Calculated properties

Calculations on hydroxylated bixbyite In2O3(111), with 3.4 bridging OH per nm², after replacing 1.1 OH per nm² by F (1.78 nm² cell) with r2SCAN+rVV10 (remark: from a provisional projection) yield a mean ICOHP in the starting surface of the indium–oxygen back bonds that remain intact, surface In subsequently bonded to 1 added F of -3.42 eV and a final-state average ICOHP of the unbroken back bonds to O of surface In atoms having 1 added F neighbors of -3.47 eV.
Calculations on chlorine-modified amorphous InGaZnO4 (bare starting surface, 6.0 substitutions/nm², each replacing one O with 2 Cl) (simulation cell with a 1.16 nm² cross-section parallel to the surface) with r2SCAN+rVV10 (remark: a rebuilt layer, which a real surface needn't reach; from a provisional projection; one patch of a glass that a learned potential made) yield a mean ICOHP in the starting surface of the gallium–oxygen back bonds that remain intact, surface Ga subsequently bonded to 1 added Cl of -5.61 eV and a final-state average ICOHP of the unbroken back bonds to O of surface Ga atoms having 1 added Cl neighbors of -5.84 eV.
Calculations on initially bare (110)-oriented rutile TiO2 after a surface uptake of 0.9 × 10¹⁴ HF/cm² (simulation cell with a 1.15 nm² cross-section parallel to the surface) with r2SCAN+rVV10 (remark: from a provisional projection; sensitive to the slab's thickness) yield a mean ICOHP in the starting surface of the titanium–oxygen back bonds that remain intact, surface Ti subsequently bonded to 1 added F of -4.71 eV and a final-state average ICOHP of the unbroken back bonds to O of surface Ti atoms having 1 added F neighbors of -3.74 eV.
Calculations on an originally bare m-ZrO2(-111) slab with 5.3 S atoms/nm² substituted on O sites (simulation cell with a 1.33 nm² cross-section parallel to the surface) with r2SCAN+rVV10 (remark: from a provisional projection) yield a mean ICOHP in the starting surface of the zirconium–oxygen back bonds that remain intact, surface Zr subsequently bonded to 2 added S of -4.07 eV and a final-state average ICOHP of the unbroken back bonds to O of surface Zr atoms having 2 added S neighbors of -4.20 eV.